When ThO2 (thorium dioxide) (P-62m) is calculated with r²SCAN+rVV10, the E_form is -4.08 eV/atom. In experiments on ThO2 (cubic, Fm-3m), the formation enthalpy is -1227 kJ/mol, or -4.239 eV/atom.